clean Si(001)-(2×1) surface, band of the scissor of SiH2 bonded to Ge and Si (mixed with the scissor of SiH2 bonded to Si; one mode per cell) at the reacting site after the step Si2H6(g) → Si2H5* + H* (at the two atoms of one dimer (bare Si and bare Ge)), simulation cell of 2.4 nm² by DFT (PBEsol) (remark: not checked against measurements; the product may have lower forms) -> IR intensity per cell from the dynamic dipole normal to the surface 43 km/mol
β-Si3N4(0001) surface terminated with 6.0 NH2 and 6.0 NH per nm², band of the twist of CH2 bonded to C and Si (mixed with the rock of CH3 bonded to C; the lower in wavenumber of 2 such; one mode per cell) at the reacting site after the step N-H* + Si(nPr)Cl3 → N-Si(nPr)Cl2* + HCl, simulation cell of 1.5 nm² by rev-vdW-DF2 (remark: not checked against measurements; the product may have lower forms) -> IR intensity per cell from the dynamic dipole normal to the surface 22 km/mol
a-SiO2 with 4.1 surface OH sites per nm², band of the Si-O stretch of OH bonded to Si (mixed with the Si-O stretch of O bonded to Hf and Si; motion of the slab's own bonds; 2 modes per cell) at the reacting site after the step O-H* + O-Hf(C5H5)(NMe2)2* → (O)2Hf(C5H5)(NMe2)* + HNMe2 (earlier: HfCp(NMe2)3 binds at O-H and loses NMe2 as HNMe2), simulation cell of 1.5 nm² by rev-vdW-DF2 (remark: not checked against measurements; one small patch, and a learned potential made the glass; the product may have lower forms) -> IR intensity per cell from the dynamic dipole normal to the surface 3.1 km/mol